Ni3In (P63/mmc), (0001) slab, 4.2-Å-thick slab / optB88-vdW / vacuum work function 4.63 eV
NiAu2Sn4 (C2/m), (001) surface, 11.5 Å film / HSE12s / vacuum work function 4.61 eV
HfTiV2Se8, neutral Hf antisite on the vanadium site (Hf(V)) in a sheet, simulation box of 36 atoms / r2SCAN (remark: doubtful) / vacuum work function 5.54 eV
Hf4FePt (P4/mcc), (101) slab, 4.2-Å-thick slab / PBEsol / vacuum work function 3.81 eV
AgCu2Al (Pmmn), (100) slab, 6.4-Å-thick slab / PBEsol / vacuum work function 4.80 eV
IrSn2, (311)-cut slab, approximately 8 Å thick, with Ga on the outermost Sn sites / r2SCAN / vacuum work function 4.62 eV
Hf2Nb2CN3 (P2/m), (110) slab, 10.7-Å-thick slab / HSE06 / vacuum work function 3.70 eV
YNiZn3 (P21/m), (010) slab, 8.0-Å-thick slab / vdW-DF / vacuum work function 3.01 eV
HfVS2Te2 (P2/m), two-dimensional structure, 2L / LDA / vacuum work function 5.30 eV
HfZrMoZn (P4mm), (110) surface, 11.9 Å film / r2SCAN / vacuum work function 4.31 eV
Mo2GaC, (10-10) film, about 8 Å thick / HSE06 / vacuum work function 4.21 eV
RuCo2CuAl4 (I4/mmm), (100) slab, 3.9-Å-thick slab / HSE03 / vacuum work function 4.71 eV
LaBi2Sb2 (Cmcm), (100) slab, 9.0-Å-thick slab / LDA / vacuum work function 4.02 eV
CaBi (P4/mmm), (110) slab, 5.2-Å-thick slab / BEEF-vdW / vacuum work function 3.99 eV
La3Ga2Ge4 (C2/m), (001) slab, 8.5-Å-thick slab / HSE06 / vacuum work function 3.94 eV
HgSn3SbAs (P21/m), (010) slab, 8.2-Å-thick slab / HSE06 / vacuum work function 4.24 eV
Nb3B4 (Immm), (010) slab, 8.2-Å-thick slab / BEEF-vdW / vacuum work function 4.58 eV; vs lab value: Nb3B4 (Immm): work function = 3.88 eV (extrapolated to 0 K from linear high-temperature dependence)
W2Mo (I4/mmm), (100) surface, 11.0 Å film / r2SCAN / vacuum work function 4.00 eV
KZrTe2, (11-20) film, about 8 Å thick (on the ordered crystal's own axes), with Na for the outermost K / HSEsol / vacuum work function 4.02 eV
LaAu3Al3, (100) film, about 9 Å thick (on the ordered crystal's own axes), with In for the outermost Al / r2SCAN / vacuum work function 4.08 eV
Hf3Zr2N4 (C2/m), (110) surface, 6.0 Å film / HSE06 / vacuum work function 3.45 eV
BaCo6As4 (I4/mmm), (101) slab, 7.4-Å-thick slab / r2SCAN (remark: doubtful) / vacuum work function 4.31 eV
La5PtZn4 (P4/mmm), (110) slab, 10.4-Å-thick slab / r2SCAN+SOC / vacuum work function 2.86 eV
UReB4 (Cmmm), (010) slab, 9.3-Å-thick slab / N12 / vacuum work function 2.86 eV